formula  symmetry  system  theory  formation energy E_f of the defect with charge +2 for a Fermi level at the top of the valence band [eV]  formation energy E_f of the defect with charge +1 for a Fermi level at the top of the valence band [eV]  formation energy E_f of the defect with charge 0 for a Fermi level at the top of the valence band [eV]
Ca8AsP3I4  R-3m  Mn on Ca's site, site 18h at 0.16 0.84 0.6, in the growth that favours it most  r2SCAN+rVV10 with HSE06 band edges  0.49  0.44  0.78